Crystal; Space group; Theory; Result
LaSbAs2; #8; r²SCAN+rVV10; "position of the reflectivity dip 400 nm; dip reflectivity R_dip 47 %"
Sn4Cu3PtCa2; #115; r²SCAN; "bandwidth of hyperbolic dispersion 0.00 eV; ⟨ε2^inter⟩ (800–2500 nm) 34"
NiPdO3; Imm2; HSE06; magnitude of the largest Ni magnetic moment within atomic spheres 1.66 μ_B
Ru2Ac5O12; #12; r²SCAN; "calculated minimum direct band gap 1.06 eV; calculated E_gap with SO coupling 1.03 eV"
RhLaC2; #38; r²SCAN; "interband contribution to ε2 at 3 eV 12; interband contribution to ε2 at 5 eV 6.3"
Rh2Sc; #227; r²SCAN; "Sc 3d PDOS per atom integrated over occupied states 1.7; occupied Sc 3d band center relative to the Fermi level -2.37 eV; Rh 4d PDOS per atom integrated over occupied states 8.3; occupied Rh 4d band center relative to the Fermi level -2.87 eV"
C3H5N4NaO6; #14; r²SCAN+rVV10; "nearest-neighbour bond length d(N–H) 1.03 Å; nearest-neighbour bond length d(C–H) 1.07 Å; nearest-neighbour bond length d(O–N) 1.24 Å; nearest-neighbour bond length d(Na–O) 2.41 Å"
Zn5AuPd4; #123; r²SCAN; "real part ε1 of the complex permittivity for 633 nm light -9.7; imaginary part of the dielectric function at 633 nm 7.4"
Nb3Ni4Ge4; Immm; r²SCAN; "average atomic basin volume of niobium from Bader analysis 14.4 Å³; average atomic basin volume of nickel from Bader analysis 12.1 Å³; average atomic basin volume of germanium from Bader analysis 15.6 Å³"
Zn9LaSr2; #166; r²SCAN; "interband contribution to ε2 at 3 eV 8.2; interband contribution to ε2 at 5 eV 5.7"
Pb2Mg6Ge; #71; r²SCAN; "a-axis hole effective mass 0.11 m_0; m*h,b 0.34 m_0; hole mass parallel to the c-axis 2.0 m_0"
Ir4FeY2Ge3; #115; r²SCAN; formation energy per atom -0.78 eV per atom